Formula & Method & Remark & Enthalpy of mixing ΔH_mix with respect to pure Im-3m lithium and Im-3m magnesium [meV per atom] \\
\hline
CsCl-type MgLi & DFT-LDA & doubtful: the cell and its end members may not have kept one structure & -90.62 \\